Simulation summary

1. Ga3BO6 [No. 62]: r2SCAN+rVV10 ΔEf -2.3 eV per atom
2. Ca7Mg10Al16Te40 [No. 146]: DFT-r2SCAN bulk modulus K 25 GPa
3. Li3Co4Al5 [No. 123]: DFT-r2SCAN bulk modulus K 61 GPa
4. MnSc3Zr4N8 [No. 21]: DFT-r2SCAN average volume per atom 12 A^3/atom
5. CaNiGe [No. 129]: DFT-r2SCAN theoretical density 4.98 g/cm³, decomposition energy (negative if stable) 22 meV/atom, cohesive energy of the solid 4.10 eV per atom, density of states at the Fermi level 0.69 per eV per atom
6. Hf3SnO7 [Pca21]: DFT-r2SCAN shear elastic modulus 73 GPa, Young's modulus 171 GPa
7. CrTeO6 [No. 4]: DFT-HSE06 calculated bandgap energy 3.0 eV
8. BaGa4O7 [No. 15], (111) slab: DFT-r2SCAN (remark: perhaps lowered by a distortion) surface energy 1.1 J/m2